{"formula": "the gas-phase reaction GaH(NMe2)2 → Ga(NMe2)2 + H", "xc": "a collision-limit estimate on r2SCAN-D4//PBE0-D3(BJ)", "remark": "not checked against measurements", "upper-bound log10 k(p→∞) at 200 °C, with k in s⁻¹": -19.4, "upper-bound log10 k(p→∞) at 300 °C, with k in s⁻¹": -13.1, "upper-bound log10 k(p→∞) at 400 °C, with k in s⁻¹": -8.7}
{"formula": "hydroxylated (-111) surface of monoclinic HfO2 with 2.3 terminal and 2.3 bridging OH groups per nm²", "case": "surface O atom (bonded to H and Hf, and to Mo of the adsorbate; donating an H bond to O; 0.1 Å above the adsorbate-free surface's top heavy atom) beside intact adsorbed MoF6, coverage 0.76 per nm²", "xc": "PBEsol ΔSCF on r2SCAN+rVV10 geometries", "remark": "its lab check passed, but had no case like this; partly dissociated, with a bond stretched by over 18%", "O 1s BE (vs. E_vac of the adsorbate-free surface, one-point calibration to experiment) [eV]": 537.07, "O 1s binding energy shift relative to the substrate peak [eV]": 1.72}
{"formula": "bare Mo(110)", "case": "MoCl5 adsorbed on a full inhibitor layer of ethanethiol (bound by EtSH → C2H5S* + ½ H2; 5.9 per nm²), 1.54 nm² cell, gas at 10 Pa", "xc": "transition-state theory on r2SCAN+rVV10", "remark": "not checked against measurements; each molecule is taken to wait as the bound ion; the adsorbed precursor is ionized, so this holds only at about one per cell; with estimated vibrations", "log10 of the fractional coverage of physisorbed or chemisorbed intact molecules in equilibrium with the gas at 400 °C, not counting reactions": 0.0}
{"formula": "amorphous Al2O3 with 7.2 OH per nm²", "case": "reaction [C6H6N]* + Mo(CO)6 → [C6H6N]Mo(CO)5* + CO at a full inhibitor layer of aniline (bound by aniline + OH* → C6H6N* + H2O; 4.5 per nm²), less one molecule per cell,, 1.11 nm² cell, gas at 10 Pa", "xc": "transition-state theory on optB88-vdW//r2SCAN+rVV10", "remark": "not checked against measurements; one patch of a glass that a learned potential made; the slab has a lower form; with estimated vibrations", "Arrhenius activation energy referenced to the adsorbed state at 250 °C [eV]": 1.69, "log10 of the rate constant from the adsorbed state in s⁻¹ at 250 °C": -4.1, "log10 of the reverse rate constant in s⁻¹ at 250 °C": 6.6, "base-10 logarithm of the reactive sticking coefficient, 250 °C": -15.6}